DFT results

When LiMgO₄P (I-4) is calculated with r²SCAN (remark: without LO-TO splitting), the highest phonon wavenumber at q = 0 (without LO–TO splitting) is 1038 cm⁻¹. When B2TeO6 (P21/c) is calculated with r²SCAN, the enthalpy of formation is -1.81 eV atom⁻¹. When Cs2AsCl5 (I4mm) is calculated with r2SCAN+rVV10, the V/N is 33.2 Å³/atom. We ran r2SCAN+rVV10 on PbFCl-type FIPb and found that its magnetization M is 0.00 Bohr magnetons per atom.